DFT results

r²SCAN predicts that K3Na3O2S [Cm] has a ΔE$_f$ of -1.21 eV atom⁻¹.